At the optB88-vdW//rev-vdW-DF2 level, the reaction Si(CH3)2(N(C(CH3)(NCH3))(CH3))* → Si(CH3)(N(C(CH3)(NCH3))(CH3))* + CH3* on Ru(0001) (remark: not checked against measurements) shows a reaction energy (each species adsorbed separately) of -0.34 eV.